4H-SiC (P63mc), V(C)–Mg(Si) center, 4H polytype, charge -1, spin 1/2, on the hexagonal site of C and the quasi-cubic site of Si, about Cs symmetry, nucleus: Si with 4 C at 1.88 to 1.89 Å, 3.01 Å from the atom with the most spin
functional: PBEsol on HSE06 geometries
net spin within the atom's Voronoi cell: 0.022 electrons

N adsorbed on clean Cu(111), coverage 13.7 nm⁻², 0.66 nm² cell
functional: r2SCAN+rVV10
remark: a rebuilt layer, which a real surface needn't reach; from a provisional projection
mean nitrogen–copper ICOHP for added nitrogen that is 6-fold coordinated by copper and sits over 0.6 Å below at least one of those atoms: -2.58 eV
avg. N-Cu ICOBI bond order (added N bonded to 6 Cu, ≥1 of them over 0.6 Å above it): 0.31

monoclinic Ga2O3, O(i)–Si(Ga) center, charge +1, on the Ga site with 4 O at 1.84 to 1.87 Å and the O site with 3 Ga at 1.84 to 1.94 Å, atom: O with 1 O at 1.44 Å and 2 Ga at 1.93 Å, bonded to the defect's own O
functional: PBEsol ΔSCF on r2SCAN geometries
remark: such values missed their lab check
ΔEB(O 1s) relative to the same site in the perfect lattice: 2.37 eV
ΔEB(O 1s) relative to the perfect-crystal O site average: 2.15 eV

β-Si3N4(0001) passivated by 6.0 NH2 and 6.0 NH per nm², etch step (*N)SiF3 + H2O(g) + H2O(g) → *NH + H2O(g) + SiF3(OH)(g) (H2O breaking the last Si-N back bond, with a second H2O as the proton's relay; once the site has reacted with 2 HF; the site also has a dative bond), 1.50 nm² cell
functional: r2SCAN+rVV10
remark: this method missed its lab check on barriers; a higher saddle may lie on the way; other bonds change too; the reference surface relaxed to a lower form
forward activation barrier starting from the adsorbed reactant: 0.98 eV
saddle-point energy relative to the separated reactants: -0.21 eV

the gas-phase dissociation RhH(CO) → RhH + CO
functional: r2SCAN-D4//ωB97X-D3(BJ)
remark: not checked against measurements
0 K bond dissociation energy: 2.39 eV

aqueous deprotonation reaction [Sn(OH)3(H2O)3]⁺ → [Sn(OH)4(H2O)2] + H⁺
functional: ωB97M-V/SMD//B3LYP-D4 with 12 explicit outer waters
remark: this method missed its lab check; the method's mean absolute error on like measurements is 1.6 log units; a structure keeps a stray imaginary mode
−log Ka at 25 °C: 4.0
standard-state reaction Gibbs free energy (25 °C): 23.0 kJ mol⁻¹

α-cristobalite SiO2(101) surface with 4.9 single silanol groups per nm², O atom (bonded to C and Hf; one of 4 alike) of intact adsorbed Hf(OiPr)4, coverage 0.61 per nm²
functional: r2SCAN on r2SCAN+rVV10 geometries
remark: at best metastable, as a reacted form is lower
initial-state Bader charge of O (no core hole): -1.23 e
net Bader charge of the core-ionized oxygen atom, core-hole charge included: -0.71 e
gain in QTAIM electron population of the adsorbate due to the core hole (exaggerates the charge transfer): 0.07
CLS_max − CLS_min for O 1s over like atoms (initial state): 0.31 eV

decomposition of surface-bound CH3C(CH2)CH3 to CH3C(CH2)CH2* and H* on Ru/Si-terminated CsCl-type RuSi (110)
functional: r2SCAN+rVV10//rev-vdW-DF2
remark: the same calculation in rev-vdW-DF2 missed its lab check
activation barrier relative to the adsorbed reactant: 0.88 eV
saddle-point energy with respect to the gaseous reactant: -0.07 eV

amorphous indium gallium zinc oxide with an atomic ratio of In:Ga:Zn = 3:1:2, Ga atom (neighbours O at 1.83, 1.85 and 1.86 Å; nearest metal Ga at 3.10 Å; 1.73 Å from the defect) with the most spin in its sphere at an O vacancy (charge +1; the missing O was bonded to 2 In and 1 Ga; nearest metals Ga at 1.7 Å, In at 2.1 Å, In at 2.4 Å, Ga at 3.4 Å and Zn at 3.5 Å)
functional: LAK on r2SCAN geometries
remark: not checked against measurements; a learned potential made the glass; the isotropic part lacks core polarization; this form is never the stable one in HSE06
isotropic ⁶⁹Ga hyperfine interaction A_iso: 1802 MHz
⁶⁹Ga principal hyperfine coupling (smallest in magnitude): 1736 MHz
⁶⁹Ga HFC tensor principal value of intermediate magnitude: 1739 MHz
largest-magnitude principal component of the gallium-69 hyperfine interaction: 1932 MHz

clean (110) surface of tungsten, reaction Hf(NMe2)4 → C8H23HfN4* + H* (by C-H scission; Hf(NMe2)4 = tetrakis(dimethylamido)hafnium) at a full inhibitor layer of pyrrole (bound by pyrrole → C4H4N* + ½ H2; 4.7 per nm²), less one molecule per cell,, 1.48 nm² cell, gas at 10 Pa
functional: transition-state theory on rev-vdW-DF2//r2SCAN+rVV10
remark: not checked against measurements; assumes that the H is carried off; with estimated vibrations
log10 of the net rate per site in s⁻¹ at 150 °C, ignoring competing reactions: -3.1
log10 of the net rate per site in s⁻¹ at 250 °C, ignoring competing reactions: -3.8
log10 of the net rate per site in s⁻¹ at 350 °C, ignoring competing reactions: -4.3

aqueous cleavage of the Ge-Ge bond of GeH3-GeH3 (a cluster model of germanium) by F⁻, 3 further explicit waters, etchant at 1 mol/L, direct path with no adduct
functional: ωB97M-V/SMD//B3LYP-D4
remark: this method missed its lab check; the change with temperature is unreliable; ωB97M-V's barriers for Ge and SiGe are far above those from measured etch rates
Gibbs energy of activation at 80 °C taken as the largest increase from the reactants or any preceding minimum: 161.3 kJ mol⁻¹
log10 of the per-bond transition state theory rate in s⁻¹ at 80 °C in 1 M etchant: -11.0

AlN(0001), with NH2 on three in four of the top Al atoms and NH3 on the rest, surface Al atom (bonded to 4 N; 1.8 Å below the surface's top heavy atom; one of 12 alike)
functional: r2SCAN ΔSCF on r2SCAN+rVV10 geometries
remark: its lab check passed, but had no case like this; the slab has an unscreened polarization field; the slab's own field lowers the top's lines by roughly 0.55 eV against the substrate's
Al 2p3/2 relative binding energy (substrate line set to zero): -0.36 eV
initial-state Al 2p3/2 chemical shift referenced to the substrate signal: -0.54 eV

amorphous indium gallium zinc oxide with an atomic ratio of In:Ga:Zn = 1:3:2, O atom (bonded to 2 Ga and 1 Zn; 3.49 Å from the defect) at interstitial H (charge -1; as H on metal; nearest metals Ga at 1.6 Å, Ga at 2.5 Å, Zn at 2.8 Å, Zn at 2.9 Å and Zn at 3.4 Å)
functional: LAK on r2SCAN geometries
remark: such values missed their lab check; a learned potential made the glass; usually not the lowest form at this charge; includes a lasting rearrangement of the glass
¹⁷O QCC (C_Q): -4.14 MHz

monoclinic As2Se3, Si(Se), on the 4e site with 2 As neighbours at a mean 2.43 Å
functional: r2SCAN+rVV10
Q_Bader(Si), q = +2: 1.40 e
Q_Bader(Si), q = +1: 1.41 e
Q_Bader(Si), q = 0: 0.62 e
Q_Bader(Si), q = -1: 0.73 e
Q_Bader(Si), q = -2: 0.62 e

SiH2(NHtBu)2 adsorbed on fluorinated monoclinic HfO2(-111), with 18.3 F per nm², coverage 0.76 per nm², intact
functional: RPBE-D3//r2SCAN+rVV10
remark: not checked against measurements; the surface is metastable, as it has a lower form; a bond of the surface opens
Ead (negative values indicate attraction to the surface): -0.93 eV

the gas-phase reaction Ir(acac)(cod) → Ir(acac) + cod, acac: acetylacetonato, cod: 1,5-cyclooctadiene
functional: a collision-limit estimate on CCSD(T)//PBE0-D3(BJ)
remark: not checked against measurements
log10 of an upper bound on the high-pressure rate constant in s⁻¹ at 200 °C: -33.8
log10 of an upper bound on the high-pressure rate constant in s⁻¹ at 300 °C: -24.3
log10 of an upper bound on the high-pressure rate constant in s⁻¹ at 400 °C: -17.6